Crystal	Space group	Case	Method	Softest optical mode frequency at q = 0 (negative if unstable) [1/cm]	Average electronic part of the relative permittivity	Long-wavelength index of refraction (isotropic average)
AlBN2	No. 115	(100)-plane biaxial strain: -2%	DFT-PBE	428.2	4.772	2.184